DFT results

Crystal & Space group & Case & Method & Remark & Electron band mass [m_0] \\
\hline
Zn$_{4}$TeSe$_{3}$ & R-3m, No. 166 & - & rVV10 & - & 0.16 \\
ZnHf$_{2}$O$_{5}$ & Cmcm, No. 63 & - & r²SCAN & - & 0.49 \\
MgHg$_{2}$ZnSe$_{4}$ & I-42m, No. 121 & - & GGA-PBEsol & doubtful: the gap is so narrow that the bands may be inverted & 0.03 \\
Ba$_{4}$SbTe$_{2}$Br & I4/mmm, No. 139 & - & DFT-LDA & doubtful & 0.36 \\
K$_{2}$PdCd$_{2}$Cl$_{8}$ & C2/m, No. 12 & - & GGA-PBEsol & doubtful & 2.55 \\
RbAgI$_{2}$ & I-4m2, No. 119 & - & r2SCAN-L & - & 0.29 \\
Al$_{2}$S$_{3}$ & Cmc2$_{1}$, No. 36 & - & DFT-LDA & - & 0.51 \\
CdGaSbTe & R3m, No. 160 & - & r²SCAN & doubtful: the gap is so narrow that the bands may be inverted & 0.02 \\
LaBi$_{3}$In$_{4}$O$_{12}$ & Pm, No. 6 & - & r2SCAN-L & - & 1.00 \\
In$_{2}$AlAs$_{2}$Sb & I-4m2, No. 119 & - & r2SCAN+SOC & - & 0.04 \\
K$_{4}$InBr$_{5}$ & I4/m, No. 87 & - & SCAN+rVV10 & - & 0.54 \\
Ga$_{8}$S$_{8}$Te$_{3}$Se & Pmm2, No. 25 & - & r²SCAN & - & 0.46 \\
In4AlP3Sb2 & I-4m2 & - & r²SCAN & - & 0.06 \\
Nb$_{2}$Mo$_{2}$O$_{11}$ & R-3m, No. 166 & isolated sheet, 1L nanosheet & rVV10 & - & 0.61 \\
CsKO$_{8}$BrCl & R3m, No. 160 & - & r²SCAN & - & 1.13 \\
B$_{4}$AsP$_{3}$ & P-43m, No. 215 & - & WC & - & 0.38 \\
MgZn$_{2}$HgSTe$_{3}$ & Amm2, No. 38 & - & r²SCAN & - & 0.08 \\
Cs$_{2}$AgNbS$_{4}$ & Fddd, No. 70 & - & r²SCAN & - & 4.24 \\
ReSTe & P-1, No. 2 & - & r2SCAN+D3(BJ) & doubtful: two programs disagree under rVV10 & 0.72 \\
Ge$_{4}$SSe$_{3}$ & P2$_{1}$/m, No. 11 & isolated sheet, 1L nanosheet & HSE & - & 0.18 \\
Mg$_{2}$TaN$_{3}$ & C2/c, No. 15 & - & r2SCAN+SOC & - & 0.61 \\
KLi2AcBi2 & P-3m1 & - & GGA-PBEsol & - & 0.60 \\
Cs$_{2}$MgZnAg$_{2}$S$_{4}$ & C222, No. 21 & - & optB88-vdW & - & 0.37 \\
RbCrSe$_{2}$ & R-3m, No. 166 & - & mBEEF & - & 0.46 \\